First-principles data

crystal	symmetry	functional	result
AgBa6P2	P-31m	r2SCAN+rVV10	magnetic moment per atom 0.09 μB/atom
AgBr4I2	P1	r2SCAN+rVV10	ε1 at 633 nm 1.2; imaginary relative permittivity (2nk) at 633 nm 17